{"compound": "(101) BaCoSe₂O₆ surface", "space_group": "Pnma", "system": "terminated by Co over O, 2 O and Se, from the bulk band edges", "method": "r²SCAN+U", "EA [eV]": 2.75}